HfO2 in the tetragonal P42/nmc phase with 50% zirconium substitution on the cation sublattice, stress-free, one quasi-random Hf16Zr16O64 cell by r2SCAN+rVV10 -> effective coordination number (ECN) of Zr 6.7, average bond length of Zr 2.153 Å, effective coordination number (ECN) of Hf 6.6, average bond length of Hf 2.141 Å, effective coordination number (ECN) of O 3.3, average bond length of O 2.147 Å
the gas-phase reaction Se(NMe2)2 → Se(NMe2) + NMe2 by r2SCAN-D4//PBE0-D3(BJ) (remark: not checked against measurements) -> enthalpy of bond dissociation at 298 K 154.6 kJ/mol
amorphous SiO2 with 1.4 free OH per nm², etch step (*O)2SiF2 + HCl(g) → (*O)SiClF2 + *OH (HCl breaking the Si-O back bond; once the site has reacted with 1 HF), at the Si that starts bonded to F at 1.58, F at 1.58, O at 1.59 and O at 1.60 Å, whose 1.60 Å bond breaks, 1.45 nm² cell by r2SCAN+rVV10 (remark: this method missed its lab check on barriers; one patch of a glass that a learned potential made; one site of one small amorphous model; the surface is metastable, as it has a lower form) -> energy barrier from the adsorbed reactants to the transition state 1.15 eV, transition-state energy relative to the separated reactants 0.82 eV, backward activation energy E_a,b 0.63 eV, overall activation energy (maximum energy increase from any state to any subsequent state) 1.15 eV
Nb4 cluster on W(110), lowest form found, unreacted with the surface by RPBE (remark: the same calculation in r2SCAN+rVV10 missed its lab check) -> per-atom dissociation energy of the supported cluster into isolated adatoms 0.39 eV, ΔE for detaching one adatom to infinite separation on the surface 0.63 eV, energy per atom relative to the bulk metal 0.01 eV, mean adsorption energy per atom relative to free atoms (positive = exothermic) 6.38 eV, energy cost of dividing into two surface-bound clusters with 2 and 2 atoms 0.81 eV
beta-Si3N4, interstitial Al by r2SCAN meta-GGA (remark: the spin is unsure; a lower state may be missing) -> unpaired electron count at charge +3 0.0, unpaired electron count at charge +2 1, unpaired electron count at charge +1 0.0, unpaired electron count at charge -3 0.0, unpaired electron count at charge -4 1, unpaired electron count at charge -5 0.0
Ru(0001)-(2×2) with 0.25 ML of O in hcp sites, Si atom (bonded to 2 Cl, and to O and Ru of the surface) of intact adsorbed SiCl2, coverage 0.99 per nm² by r2SCAN on r2SCAN+rVV10 geometries (remark: a bond of the surface opens) -> initial-state Bader charge of Si (no core hole) 2.26 e, Si Bader charge (core-hole state, incl. hole charge) 1.64 e, change in adsorbate Bader electron population from the ground state to the core-hole state (overestimates electron transfer) 1.18
iPrOH adsorbed on bare NiAl(110), coverage 1.08 per nm², intact by rev-vdW-DF2 -> shortest bond length between an O atom of the adsorbate and an Al atom of the surface 2.02 Å
Cl on O's site in amorphous In-Ga-Zn oxide (In:Ga:Zn = 2:2:1), at an O site originally bonded to Ga at 1.93 Å, In at 2.09 Å, Zn at 2.15 Å, In at 2.15 Å, Fermi level at the conduction band minimum, against ½Cl2 and ½O2 by DD-PBE0 (remark: a learned potential made the glass; not checked against measurements; one site in one model; includes a lasting rearrangement of the glass) -> defect formation energy E^f[X^q] for q = -1 3.03 eV
AlAs, Sn atom occupying an Al lattice site, charge +1, no free-carrier scattering by PBEsol (partly with r2SCAN force constants) + T-matrix and Boltzmann transport (remark: the same calculation in r2SCAN missed its lab check on dopants that give free carriers; the defect's scattering is probably a little low) -> defect concentration giving Δκ_L/κ_L,0 = −10% at room temperature 4.9e+18 cm⁻³, defect concentration giving Δκ_L/κ_L,0 = −50% at room temperature 8.1e+19 cm⁻³
interstitial N at the (112)[1-10] symmetric tilt grain boundary in θ-CuAl2, one solute atom per 0.83 nm² by r2SCAN meta-GGA (remark: not checked against measurements) -> segregation energy for the energetically preferred site, interstitial solute in bulk CuAl2 as reference (negative = stable segregation) 0.06 eV
aqueous half-reaction [AsO(OH)3] + 2 e⁻ ⇌ [AsO2(OH)]²⁻ + H2O by PBE0-D3(BJ)/SMD//B3LYP-D4 with 12 explicit outer waters (remark: the method's mean absolute error on like measurements is 0.19 V) -> standard reduction potential vs. SHE -0.17 V
fragmentation of an isolated CH2FCN molecule into CH2F⁻ and CN upon electron attachment, parent molecule: fluoroacetonitrile by ωB97M-V//ωB97X-D3(BJ) (remark: not checked against measurements) -> reaction threshold energy from thermochemistry at 0 K 4.99 eV